Calculated properties

1. Zr2AgSi (space group P4/mmm): GGA-PBEsol formation energy from the elements -0.4 eV atom⁻¹
2. TaTi3C2N2 (space group I4/mmm): PET-OMAD-S (machine-learned potential) single-crystal elastic constant C44 135.1 GPa, Poisson's ratio from the Hill-averaged bulk and shear moduli 0.229, polycrystalline longitudinal sound velocity 7.803 km/s, vt (polycrystal) 4.628 km/s, elastic Debye temperature θD 710.8 K